DFT results

At the r2SCAN meta-GGA level, the Brᵢ defect in cobalt aluminide (Pm-3m) (in equilibrium with Br₂ at 1 bar, compound phases excluded) (remark: not checked against measurements; run without spin, though r2SCAN would give the crystal moments; the small cell strains the interstitial, raising its energy) shows a log₁₀ solubility of Br (Br/host atomic ratio) at 100 °C of -147.2, a log₁₀ solubility of Br (Br/host atomic ratio) at 400 °C of -83.6 and a log₁₀ solubility of Br (Br/host atomic ratio) at 800 °C of -54.1. At the optB86b-vdW on r2SCAN geometries level, the Rhᵢ defect in TiAlN₂ (I4₁/amd) (ordered alloy) (remark: not checked against measurements) shows a solution energy of Rh relative to bulk Rh of 8.11 eV. According to optB86b-vdW on r2SCAN geometries, the In_Ni defect in Ni₂Al₃ (P-3m1) (remark: not checked against measurements) has an In impurity formation energy, referenced to bulk In and bulk Ni of 2.92 eV. According to r2SCAN+rVV10, the removal of one surface atom as Ta(g) on formerly bare c-TaN(100) after exchanging 5.2 N per nm² for O at 2 O per N (0.77 nm² slab cell) (remark: not checked against measurements; a rebuilt layer, which a real surface needn't reach; an upper bound; r2SCAN+rVV10's magnetism here may be an artefact; the slab may be too thin; the starting surface has a lower form) has an energy required for removal at the least strongly held site found, any ligands being taken from the surface of 12.20 eV.